Computed values

beta-FeB, (001) slab, thickness t = 4.0 Å; PBE; work function Φ 4.72 eV; vs expt.: FeB (Pnma): work function 3.6 eV
GaVC2 (space group #156), (11-20) slab, thickness t = 8.4 Å; PBE; work function Φ 4.16 eV